First-principles data

compound	symmetry	case	measured	theory	remark	result
InScAlN3	P3m1, no. 156	-	-	PET-MAD-S 1.6 (machine-learned potential)	-	elastic constant C44 56.81 GPa; Poisson's ratio (Hill average) 0.323; longitudinal speed of sound in a polycrystal 7.139 km/s; transverse speed of sound in a polycrystal 3.648 km/s; elastic Debye temperature 511.7 K
MoTiN2	P4/mmm, no. 123	-	-	PET-OMAD-S (machine-learned potential)	-	elastic constant C44 77.28 GPa; Poisson's ratio (Hill average) 0.328; longitudinal speed of sound in a polycrystal 7.805 km/s; transverse speed of sound in a polycrystal 3.947 km/s; elastic Debye temperature 620.4 K
SiSSe	P3m1	-	-	PBE+D3(BJ)	-	elastic constant C44 12.26 GPa
Ga3PAs2	P3m1, no. 156	on the lattice of Al3PAs2	-	MACE-MPA-0 (machine-learned potential)	-	elastic constant C44 34.64 GPa; Poisson's ratio (Hill average) 0.281; longitudinal speed of sound in a polycrystal 5.144 km/s; transverse speed of sound in a polycrystal 2.840 km/s; elastic Debye temperature 334.1 K
HfZrTaO6	P3m1, no. 156	-	-	MACE-MPA-0 (machine-learned potential)	-	elastic constant C44 161.2 GPa
ordered TiS1.75Se0.25	R3m, no. 160	on the lattice of Ge4S7Se	-	GGA-PBE	doubtful	elastic constant C44 20.87 GPa; Poisson's ratio (Hill average) 0.274; longitudinal speed of sound in a polycrystal 4.462 km/s; transverse speed of sound in a polycrystal 2.489 km/s; elastic Debye temperature 300.8 K
MnTiN2	P63/mmc, no. 194	-	-	SevenNet-l3i5 (machine-learned potential)	not the ground state	elastic constant C44 63.90 GPa
Cd3Mg3S5Se	P3m1, no. 156	-	-	PET-OMat-S (machine-learned potential)	-	elastic constant C44 15.88 GPa; Poisson's ratio (Hill average) 0.346; longitudinal speed of sound in a polycrystal 4.612 km/s; transverse speed of sound in a polycrystal 2.238 km/s; elastic Debye temperature 255.3 K
ordered Cd0.125Zn0.875S0.75Te0.25	P3m1, no. 156	-	-	PET-OMAD-S (machine-learned potential)	-	elastic constant C44 22.02 GPa
Au2Ag2In	P3m1, no. 156	-	-	PET-OMat-S (machine-learned potential)	-	elastic constant C44 25.52 GPa; Poisson's ratio (Hill average) 0.421; longitudinal speed of sound in a polycrystal 2.801 km/s; transverse speed of sound in a polycrystal 1.035 km/s; elastic Debye temperature 130.8 K
ordered GaP0.5As0.5	P3m1, no. 156	-	-	SevenNet-0 (machine-learned potential)	-	elastic constant C44 26.45 GPa; Poisson's ratio (Hill average) 0.310; Vickers hardness (empirical estimate) 4.351 GPa; longitudinal speed of sound in a polycrystal 4.781 km/s; transverse speed of sound in a polycrystal 2.507 km/s; elastic Debye temperature 296.9 K
Au	Fm-3m	-	C44 41.5 GPa (fcc, single crystal, 298 K, adiabatic), Poisson's ratio 0.44 (fcc), longitudinal speed of sound 3.25 km/s, transverse speed of sound 1200 m/s (293 K, hard-drawn), Debye temperature 164 K (calorimetric, from T-cubed law below 20 K)	r²SCAN	-	elastic constant C44 26.11 GPa; Poisson's ratio (Hill average) 0.443; longitudinal speed of sound in a polycrystal 3.114 km/s; transverse speed of sound in a polycrystal 0.993 km/s; elastic Debye temperature 129.6 K